{"formula": "InGeS3", "sg": "P-31m", "xc": "r2SCAN+D3(BJ)", "remark": "without LO-TO splitting", "ω_max(Γ) [1/cm]": 393}